Calculated properties

We ran PET-OMAD-S (machine-learned potential) on ScHfBi (I4/mmm, #139) and found that its bulk elastic modulus is 80 GPa.
When Si13C (Imm2, #44) is calculated with MACE-MPA-0 (machine-learned potential), the bulk elastic modulus is 78 GPa.
We ran PET-OMAD-S (machine-learned potential) on HfWAg (P4/nmm, #129) and found that its bulk elastic modulus is 163 GPa.
We ran PBEsol+U+D4 on Ca2SrUO6 (R-3, #148) and found that its bulk elastic modulus is 104 GPa.
We ran GFN1-xTB (tight binding) on Ag2ZnI4 (Aem2, #39) and found that its bulk elastic modulus is 14 GPa.
When TaVB4 (Pmma) is calculated with MACE-MPA-0 (machine-learned potential), the bulk elastic modulus is 298 GPa.
We ran PBEsol on Cu5Zn4Al (P4/mmm, #123) and found that its bulk elastic modulus is 137 GPa.
When Pd3Se4 (Fd-3m) is calculated with PET-OMat-S (machine-learned potential), the bulk elastic modulus is 84 GPa.
When AlS2 (P-1, #2) is calculated with r2SCAN+D3(BJ), the bulk elastic modulus is 24 GPa.
We ran PET-MAD-S 1.6 (machine-learned potential) on YPd2Al (P63/mmc, #194) and found that its bulk elastic modulus is 104 GPa.
We ran MACE-MPA-0 (machine-learned potential) on ScTiP2 (R-3m, #166) (cell parameters taken from ScHfP2) and found that its bulk elastic modulus is 71 GPa.
When W4Ru5Ag (C2/m, #12) is calculated with PBEsol, the bulk elastic modulus is 300 GPa.
We ran PET-OMat-S (machine-learned potential) on NiAg2CuAl4 (P3m1, #156) and found that its bulk elastic modulus is 108 GPa.
We ran MACE-MPA-0 (machine-learned potential) on SnSi5 (Fmm2, #42) and found that its bulk elastic modulus is 65 GPa.
When Ta3Nb3Pt2 (Pmm2, #25) is calculated with PET-OMat-S (machine-learned potential), the bulk elastic modulus is 200 GPa.
When Li4HF3 (Pm-3m, #221) is calculated with WC, the bulk elastic modulus is 62 GPa.
We ran LDA on fluorite-type PtAl2 (Fm-3m) and found that its bulk elastic modulus is 145 GPa.
We ran PET-OMat-S (machine-learned potential) on HfTiRuFe (P4mm) and found that its bulk elastic modulus is 180 GPa.
We ran PBEsol on VMnCoGe (P4mm, #99) and found that its bulk elastic modulus is 237 GPa.
We ran PBEsol on Ta5Ni (P4/mmm, #123) and found that its bulk elastic modulus is 212 GPa.
When Pt2Ga2Sn (P-3m1) is calculated with HSE12, the bulk elastic modulus is 141 GPa.
We ran MACE-MPA-0 (machine-learned potential) on NiPdTi2 (Pm, #6) (remark: doubtful) and found that its bulk elastic modulus is 138 GPa.
When CdGa2S2Se2 (P1, #1) (cell parameters taken from MnGa2S2Se2) is calculated with HSE06, the bulk elastic modulus is 44 GPa.
When Na4TiVF10 (C2/m, #12) is calculated with MACE-MPA-0 (machine-learned potential), the bulk elastic modulus is 36 GPa.